{"formula": "B_Si defect near the polar-face SiO2/4H-SiC interface", "case": "1.5 Å into the amorphous SiO2 from interface 2, the C face, (000-1), of 4H-SiC against SiO2, at a site bonded to 1 C + 3 O", "xc": "TASK", "remark": "one site in one model; the same calculation in HSE06 missed its lab check", "transition level above valence band of 4H-SiC (0/-1) [eV]": 0.95}